{"formula": "clean RuAl(110) slab", "case": "surface Ru atom (bonded to 6 Al and 4 Ru, and to C and O of the adsorbate; 0.1 Å above the adsorbate-free surface's top heavy atom; one of 3 alike) beside intact adsorbed Mo(CO)6, surface coverage 1.00 nm⁻²", "xc": "PBEsol ΔSCF on r2SCAN+rVV10 geometries", "remark": "its lab check passed, but had no case like this; at best metastable, as a reacted form is lower", "ΔBE(Ru 3d5/2) vs. the substrate peak [eV]": 0.27}